r²SCAN+D3(BJ)-ATM gives ordered ScTa<sub>0.5</sub>Nb<sub>0.5</sub>O<sub>4</sub> [I-4, no. 82] ((001) plane strained biaxially by -3%) a conduction-band effective mass of 3.11 m0.
TPSS predicts that HgSO<sub>4</sub> (mercuric sulfate) [F-43m, no. 216] (at a pressure of 2 GPa) has a conduction-band effective mass of 0.45 m0.
rev-vdW-DF2 predicts that alpha-germanium monosulfide ((100) plane strained biaxially by +2.4%) has a conduction-band effective mass of 0.30 m0.
DFT-PBE predicts that ordered Cs<sub>0.6</sub>Rb<sub>0.4</sub>Br<sub>0.4</sub>I<sub>0.6</sub> [I4/mmm, no. 139] (+0.8% uniaxial deformation along [001]) has a conduction-band effective mass of 0.35 m0.
DFT (LDA) gives GeSi2N4 [Pm] (remark: doubtful) a conduction-band effective mass of 0.58 m0.
DFT-PBE predicts that Y<sub>2</sub>Sc<sub>2</sub>InN<sub>5</sub> [R3m, no. 160] ((11-20) plane strained biaxially by -3%) (remark: doubtful) has a conduction-band effective mass of 0.34 m0.
r²SCAN+rVV10 predicts that Zn4Te3S [Cm] has a conduction-band effective mass of 0.17 m0.
r²SCAN+D4 predicts that orthorhombic silver sulfate has a conduction-band effective mass of 0.46 m0.